Calculated properties

Crystal & Case & Method & Remark & Result \\
\hline
F-covered SiO₂(0001) (α-quartz, 9.7 F/nm²) & etch step (*O)2SiF2 + CF2(g) → (*O)SiF2-CF2-*O (CF2 inserting into the Si-O back bond), 1.44 nm² cell & HSE06-D3(BJ)//r2SCAN+rVV10 with a ωB97M-V cluster correction & r2SCAN+rVV10 missed its lab check on barriers & reaction barrier measured from the adsorbed initial state 1.06 eV; transition-state energy relative to the separated reactants 0.86 eV; E_a (reverse) 1.20 eV; E_a,overall (largest value of later-state energy minus earlier-state energy) 1.06 eV \\
clean Si(001)-2x1 & reaction AsH3(g) → AsH2* + H* (dissociative adsorption) at facing atoms of two dimer rows (bare Si and bare Si), 2.36 nm² cell & rev-vdW-DF2//r2SCAN+rVV10 & r2SCAN+rVV10 missed its lab check on barriers; a state with two lone dangling bonds may have a lower, spin-polarized form & activation energy with respect to the adsorbed reactant 0.09 eV; transition-state energy relative to the separated reactants -0.76 eV; energy barrier of the reverse step 1.11 eV \\